hexagonal PaAuSn in P6_3/mmc, gap: HSE06 / Meep, on PBEsol / reticle-induced offset in best focus between two pitches 11.5 nm / contrast of the reticle's dense line/space pattern 92.2 %
LiGa2AsSe2 in I-4m2, temperature: 300 / HSE06 hybrid DFT / lattice contribution to the thermal conductivity at 300 K, maximum over all directions (Boltzmann transport, HSE06) 22.63 W/m·K / orientation-averaged phonon thermal conductivity at 300 K excluding phonon-isotope scattering (BTE with the HSE06 hybrid functional) 18.42 W/m·K / relative contribution of four-phonon processes to the scattering of heat-carrying modes at 300 K, from the Boltzmann transport equation with HSE06 13.0 % / phonon mean free path at 50% cumulative lattice thermal conductivity at 300 K (BTE, HSE06) 129.5 nm / lattice contribution to the a-axis thermal conductivity at 300 K (HSE06 + BTE) 22.63 W/m·K / BTE-calculated LTC along the b axis at 300 K using HSE06 22.63 W/m·K
half-Heusler LuNiSb / HSE06 hybrid DFT / calculated lowest direct bandgap 1.48 eV
orthorhombic Rb2Tl2PdSn2Te9 in Fmmm, temperature: 300 / r²SCAN+rVV10 / r2SCAN BTE lattice thermal conductivity along c at 300 K 0.63 W/m·K
orthorhombic LiSi3As3 in Pnma / r²SCAN+rVV10 / bulk modulus B_0 33 GPa
wolframite-type MgWO4 in P2/c / r²SCANh (remark: without LO-TO splitting) / highest optical phonon frequency at Γ 939 cm-1 [experiment: highest zone-centre phonon = 916.8 cm⁻¹ (wolframite, 298 K, highest Raman-active mode, Ag; infrared modes not listed, Raman spectroscopy)]
Rb3As9P2 in Pbcn / r²SCAN+rVV10 / formation energy from the elements -0.32 eV atom⁻¹
orthorhombic SiBAs in Imm2 / r2SCAN meta-GGA / shear modulus G 103 GPa / Young's modulus 240 GPa
rhombohedral SnGeTe2 in R3m, temperature: 300 / r2SCAN meta-GGA / highest principal lattice thermal conductivity (LTC) at 300 K from an r2SCAN phonon BTE calculation 1.74 W/m·K / direction-averaged phonon thermal conductivity of the isotopically pure crystal at 300 K from the Boltzmann transport equation with r2SCAN 1.48 W/m·K / 4-phonon to total scattering rate ratio for heat-carrying modes (phonon BTE, r2SCAN, 300 K) 17.3 % / phonon mean free path at 50% cumulative lattice thermal conductivity at 300 K (BTE, r2SCAN) 6.6 nm / κ_ph,a (300 K, r2SCAN BTE) 1.74 W/m·K / lattice thermal cond. κ_latt ∥ b (T = 300 K, r2SCAN, Boltzmann eq.) 1.74 W/m·K
LiPdCrO4 in P2/m / r²SCAN+U / shear modulus G 50 GPa / Young's modulus 128 GPa
tetragonal Ag2ZnSiTe4 in I-42m / HSE06 hybrid DFT / calculated lowest direct bandgap 0.96 eV
Mg4NiO5 in I4/mmm / r²SCAN+U / calculated E_gap 3.97 eV
orthorhombic GdRuZnB6 in Pbam, temperature: 300 / Boltzmann equation in r²SCAN / average frequency-normalised phonon linewidth at 300 K (Boltzmann transport, r2SCAN) 0.86 % / wave-like tunneling fraction of the lattice thermal conductivity at 300 K from the Boltzmann transport equation with r2SCAN 6.05 %
YCoC in P42/mmc, (001) surface / r2SCAN meta-GGA / γ_surf 2.16 J m⁻²
monoclinic Cs2K4Pd3C6 in C2/m / r2SCAN meta-GGA / formation energy from the elements -0.06 eV atom⁻¹
ScIrSe3 in P21/c, no spin / r²SCAN+rVV10 / average volume per atom 20.5 Å³/atom